HSE predicts that C3 Ir1 N1 P2 Sr3 [Pm, No. 6] has a mean distance from the Ir site to its 3 nearest neighbours of 1.870 Å.